Calculations on monoclinic TlCr4VS8 (Cm) with r2SCAN shifted to the HSE06 gap yield an absorption coefficient at 589 nm from direct transitions of 16 per μm.
With r2SCAN+rVV10 shifted to the HSE06 gap, we obtain for monoclinic FrKTe5 (Cm) an absorption coefficient at 589 nm from direct transitions of 26 per μm.
With r2SCAN+U+rVV10 shifted to the HSE06 gap, we obtain for triclinic Tl2MoI4Cl2 (P-1) an absorption coefficient at 589 nm from direct transitions of 4.2 per μm.
Calculations on orthorhombic Rb2LiTiSb2 (Ibam) with r2SCAN+rVV10 shifted to the HSE06 gap yield an absorption coefficient at 589 nm from direct transitions of 4.3 per μm.
Calculations on monoclinic C4H6NiS6 (P21/c) with r2SCAN+rVV10 shifted to the HSE06 gap yield an absorption coefficient at 589 nm from direct transitions of 5.8 per μm.
Calculations on C12H9BrN2 (P-1) with r2SCAN+rVV10 shifted to the HSE06 gap yield an absorption coefficient at 589 nm from direct transitions of 2.8 per μm.
Calculations on CaNi2O3(O2) (Pmmn) with r2SCAN+U shifted to the HSE06 gap yield an absorption coefficient at 589 nm from direct transitions of 15 per μm.
With r2SCAN+U shifted to the HSE06 gap, we obtain for monoclinic RaMnOsO6 (C2) an absorption coefficient at 589 nm from direct transitions of 7.2 per μm.
With r2SCAN shifted to the HSE06 gap, we obtain for Cs2Hg2F7 (P-1) an absorption coefficient at 589 nm from direct transitions of 14 per μm.
Calculations on BaFe2CmO5 (P4/mmm) with r2SCAN+U shifted to the HSE06 gap yield an absorption coefficient at 589 nm from direct transitions of 25 per μm.
Calculations on tetragonal lead(II) telluride (PbTe) (I4/mmm) with r2SCAN+rVV10 shifted to the HSE06 gap yield an absorption coefficient at 589 nm from direct transitions of 33 per μm.
Calculations on monoclinic SrAgFe2Cl8 (C2/m) with r2SCAN+U+rVV10 shifted to the HSE06 gap yield an absorption coefficient at 589 nm from direct transitions of 3.7 per μm.
Calculations on Mn12O7F17 (P1) with r2SCAN+U shifted to the HSE06 gap yield an absorption coefficient at 589 nm from direct transitions of 9.1 per μm.
Calculations on orthorhombic Cs2AgPdO4 (Amm2) with r2SCAN shifted to the HSE06 gap yield an absorption coefficient at 589 nm from direct transitions of 1.2 per μm and a photovoltaic efficiency limit of a 0.5 μm film from direct optical transitions of 21.5 %.
With r2SCAN+rVV10 shifted to the HSE06 gap, we obtain for monoclinic AgHgSe (C2/m) an absorption coefficient at 589 nm from direct transitions of 8.1 per μm.
With r2SCAN shifted to the HSE06 gap, we obtain for monoclinic Na8Cu5O10 (Cm) an absorption coefficient at 589 nm from direct transitions of 36 per μm.